Simulation summary

Formula  Case  Functional  Remark  Doping-induced shift of the lowest level of the split conduction band edge [eV]  CB-edge spectral weight in the lowest split level [%]  E(2nd-lowest split CBM level, doped) − E_CBM(undoped) [eV]  Spectral weight of the second-lowest CBM-derived level [%]
3C-SiC (F-43m) with P on 0.926% of the C sites (4.5×10²⁰ cm⁻³)  periodic array of neutral dopants, at the undoped r2SCAN lattice, no spin-orbit coupling  LAK on r²SCAN geometries  not checked against measurements  -0.131  33  -0.020  67